Simulation summary

formula & space group & system & theory & remark & result \\
\hline
C10H12CdN4O4 & P-1, no. 2 & (101)-oriented surface, top layer H, then H (out of CH), CN, C, C2ON2H3 (out of C2O2N2H4) and C, from the bulk band edges & HSE06 & - & ionization energy 7.13 eV \\
Sr3Ag2Zn9 & Immm, no. 71 & neutral Zn monovacancy (V_Zn), lattice site 8l, (x, y, z) = (0, 0.29, 0.13), zinc-rich environment & r²SCAN & - & unrelaxed formation energy 0.96 eV; change of net moment 0.0 μB \\
BiSiTe3 & P-31m, no. 162 & - & r2SCAN+rVV10 & - & layer ionisation energy 5.52 eV; layer electron affinity 3.79 eV; layer thickness between outermost nuclei 3.99 Å; layer strain when freed -0.2 %; layer spacing in the crystal 7.31 Å; shortest contact between layers 4.09 Å \\
HfRh4Zn3 & P4/mmm & (101) surface, ending in half a plane of Rh over HfZn & r²SCAN & - & work function 4.08 eV \\
Mg2CoIr5B2 & P4/mbm, no. 127 & dilute O-on-B substitution (O_B) & r²SCAN & with a chemical potential of -1.11 eV for the replaced atom & heat of solution from its element 0.99 eV \\
SrBe2N2 & I4/mcm, no. 140 & Sr monovacancy (V_Sr), defect formation energy minimized over growth conditions & r2SCAN with HSE06 band edges & further charges may be stable & formation energy with Fermi level at valence band top (charge -1) 5.88 eV; formation energy with Fermi level at valence band top (charge -2) 6.68 eV \\
Bi2S1.875Se1.125 & Pnma, no. 62 & random-alloy phase & HSE06 & - & gaps to the conduction edge at other points (near k = (0, 0.14, 0)) 1.93 eV; gaps to the conduction edge at other points (near k = (0, 0.26, 0)) 1.93 eV; gaps to the conduction edge at other points (near k = (0.31, 0.31, 0)) 1.95 eV \\
Cu3PSe2S2 & Pmn21, no. 31 & H interstitial defect (H_i) & HSE06 & - & transition level above valence band (+1/-1) 0.77 eV; transition level below conduction band (+1/-1) 0.81 eV \\
InGa3N4 & Cm, no. 8 & (010)-oriented surface, top layer InGa3N4, then InGa3N4 & r²SCAN & - & tensile surface stress averaged over directions -0.3 N/m \\
YNiGe2 & Cmcm, no. 63 & (131)-oriented surface, top layer Ni, then Ge & r²SCAN & - & surface energy 1.07 J/m2 \\
ZnTi(BO3)2 & P21/c, no. 14 & Ti monovacancy (V_Ti) & r2SCAN with HSE06 band edges & - & transition level above valence band (-3/-4) 2.26 eV; transition level below conduction band (-3/-4) 2.12 eV \\
BaCl2·H2O & Pnma, no. 62 & S-on-Cl substitution (S_Cl), on the 4c site with fractional coordinates (0.38, 0.25, 0.83) & r2SCAN with HSE06 band edges & further charges may be stable & zero phonon line (electron capture at charge 0) 4.18 eV; relaxation energy (electron capture at charge 0) 1.35 eV; mean phonon energy (electron capture at charge 0) 79 meV; classical barrier to nonradiative capture (electron capture at charge 0) 1.49 eV; emission peak if radiative (electron capture at charge 0) 2.84 eV; emission width at 300 K (electron capture at charge 0) 0.81 eV \\
Li3Ga2 & R-3m, no. 166 & (0001)-oriented surface, top layer a half-occupied layer of Li, then Li and Ga & r²SCAN & - & tensile surface stress averaged over directions 0.6 N/m \\
BeZnSn2As4 & I-42m & (110) surface, ending in half a plane of As over BeZnAs2, from the bulk band edges & r²SCAN & - & electron affinity 4.67 eV \\
CaCu2GaF8 & C2/m, no. 12 & (010)-oriented surface, top layer 2 F, then CaCu2GaF4 & r²SCAN & - & work function 5.49 eV \\
B8 magnesium telluride & - & (10-10)-oriented surface, top layer Te, then 2 Mg, from the bulk band edges & r2SCAN+rVV10 & - & electron affinity 4.56 eV \\